Calculations on Rh2GeP (P21/c) with r2SCAN meta-GGA yield a colour CIELAB (L*) of 77, a colour CIELAB (a*) of -1, a colour CIELAB (b*) of 3 and a colour CIELAB (C*) of 3.

Calculations on CaIn4La3 (P4/mmm, No. 123) with r2SCAN meta-GGA yield an interband ε2 (0.5 eV) of 41, an interband ε2 (0.75 eV) of 38, an interband ε2 (1 eV) of 36, an interband ε2 (1.25 eV) of 29, an interband ε2 (1.5 eV) of 28 and an interband ε2 (2 eV) of 23.